Computed values

Crystal & Space group & System & Theory & Remark & Result \\
\hline
AlRh7 & Fm-3m, no. 225 & point defect Pd(Rh) (next to 2 Al and 10 Rh), 1 out of 28 & PET-OMat-S (machine-learned potential) & - & substitution energy 0.09 eV \\
Mg2MoPd9 & P4/mmm & - & PBEsol & - & density of states within about 0.4 eV of the Fermi energy 0.780 states/eV per atom \\
BiCa2SbSe4F2 & Imma, no. 74 & - & r2SCANh & doubtful: it includes the strain energy of another functional's geometry & ΔE_mix vs. P4/nmm CaBiSe2F and P4/nmm CaSbSe2F 4.334 meV per atom \\
CuPd5Mg4 & P4/mmm, no. 123 & - & PBEsol & doubtful: the cell is unstable against strain in DFT & elastic stiffness constant C11 113.9 GPa; elastic stiffness constant C12 135.5 GPa; elastic stiffness constant C13 92.37 GPa; elastic stiffness constant C33 179.6 GPa; elastic stiffness constant C44 68.60 GPa \\
Sb6S4Se2Te3 & Cm, no. 8 & two-dimensional crystal, layer count 1 & rVV10 & - & calculated E_gap 0.64 eV \\
InNaSe2 & R-3m, no. 166 & (11-20) face, 6.0 Å thin film & PBE0@PBE & - & calculated minimum vertical band gap 2.544 eV \\
Ta2Si & I4/mcm, no. 140 & point defect Bi(Si), 1 out of 8 & HSE06 & - & density of states within about 0.4 eV of the Fermi energy 0.458 states/eV per atom \\
Al3Ag4 & R3m, no. 160 & (11-20) face, 5.8 Å thin film & r²SCAN & - & surface energy σ 0.96 J/m² \\
Ir15CdV16 & I4/mmm, no. 139 & - & r²SCAN & - & lattice parameter a 7.761 Å; lattice parameter c 14.65 Å \\
K2HfPoO6 & Fm-3m & Nb substituting for Hf, 1 in 4 & HSE06 & doubtful & calculated largest energy gap near the Fermi level 1.200 eV \\
Ga2AgAu2Sc & P-3m1, no. 164 & - & PET-OMAD-S (machine-learned potential) & - & elastic stiffness constant C44 21.17 GPa; Poisson's ratio from the Hill-averaged bulk and shear moduli 0.365; polycrystalline longitudinal sound velocity 3.651 km/s; polycrystalline shear wave velocity 1.681 km/s; θD^el 218.9 K \\
Ba4SbAs3 & P1 & - & PET-OMat-S (machine-learned potential) & - & compression modulus 29 GPa \\
Ir2HfSc & P4/mmm, no. 123 & point defect Ag(Ir), 1 out of 16 & PBEsol & - & substitution energy 1.57 eV \\
chalcopyrite ZnSnAs2 & I-42d & V substituting for Zn, 1 in 8 & HSE06 & doubtful: it includes the strain energy of another functional's geometry & substitution energy 0.46 eV \\
Ga2BP3 & P3m1, no. 156 & neutral point defect V(B) (site 1 of 2), 48-atom supercell, elemental reference states & PBEsol & doubtful & formation energy E_f 1.50 eV \\
IrHf2Si2 & P4/mbm, no. 127 & (100) face, 9.3 Å thin film & r²SCAN & doubtful & density of states within about 0.2 eV of the Fermi energy 0.344 states/eV per atom \\